Simulation summary

r2SCAN, averaged at 300 K, over all directions run on Sb2SiO5 (space group Cmc21) finished: direction-averaged hole mass = 3.64 m0
r²SCAN run on Tc₃NiPd₂ (space group Pmmn), v_Ni× defect finished: total magnetic moment difference (cell with one vacancy minus perfect cell) = 0.00 Bohr magnetons
r²SCAN run on NaLa2Th2Pa (space group P-3m1) finished: K_0 = 33 GPa
r²SCAN run on Zr₂Se₃S₃ (space group Pm) finished: density = 4.57 g cm⁻³, atomization energy per atom = 4.79 eV per atom
r2SCAN+rVV10 run on Tl₅Nb₃Se₆ (space group P31m) finished: formation energy per atom = -0.69 eV per atom
r²SCAN run on Mg₂Zr (space group P3̄m1) finished: density = 3.37 g cm⁻³, energy relative to competing phases = 36 meV/atom, atomization energy per atom = 3.01 eV per atom, total density of states (TDOS) at E_F = 0.55 per eV per atom
r²SCAN run on MnRhTe₄ (space group P2/c) (remark: the magnetic order is undecided) finished: largest site-resolved magnetic moment = 4.00 Bohr magnetons, magnetic polarization J = 0.29 T, absolute spin polarisation at the Fermi level = 2 %, min(E_non-FM) − E_FM = 7 meV per magnetic atom
r²SCAN run on Sr4Nb5O15 (space group C2/m) finished: K_0 = 196 GPa
r²SCAN run on CaZr₂WO₈ (space group I4̄2m) finished: volume = 12.0 Å³ per atom
HSE run on CdZnTe₂ (space group P4̄m2) finished: computed electronic band gap = 1.82 eV
r²SCAN run on Ni6Pt24TlPb (space group P4/mmm) (remark: the magnetic order is undecided) finished: net spin moment = 0.35 μB/atom
r²SCAN run on Sc₂B₃C₃ (space group P6₃/mcm) finished: volume = 9.4 Å³ per atom
r²SCAN run on Fe₃Al₃Si₂ (space group P1̄), (111̄) facet finished: surface energy γ = 1.80 J/m²
HSE run on HfMoO₅ (space group Pnma) finished: computed E_g (direct) = 3.81 eV
r²SCAN run on Sc₃CrC₃ (space group Cmcm) finished: formation energy per atom = -0.53 eV per atom
RPBE run on LiNiSb (space group F-43m), (110) surface (remark: relaxed again to a volume 10% larger than its try's) finished: H adsorption energy (RPBE) = -0.15 eV